First-principles data

spinel Ga2CdO4, H_i⁰ defect, 28-atom cell, from the pure elements by PW91 (remark: doubtful: it includes the strain energy of another functional's geometry) → defect formation energy 1.4 eV
In2GaAlAsN3 (Pm) by GGA-PBE → volume 16 Å³/atom
Y2ScInN4 (C2/m) by PET-OMat-S (machine-learned potential) → energy of formation -1.3 eV/atom
ordered Cd0.5Hg0.5Te (P3m1), (11-20) surface plane, 4.6 Å film by PBE+D3 → ionization energy 5.3 eV
RuCoPtNi (P4mm), (110) surface, 7.4 Å film by GGA-PBEsol → surface energy 2.8 J/m2
1T-TiSe2 (P-3m1), sheet, 2 layers by PBE+D3(BJ) → cleavage energy 0.6 J/m2
HfLi2O3 (C2/c), (010) surface plane, 8.9 Å film by GGA-PBE (remark: doubtful: it includes the strain energy of another functional's geometry) → surface energy 2.5 J/m2
Hf3S5Te (R3), 2D form, 1 layer by HSE06@PBE → calculated smallest direct gap 2.284 eV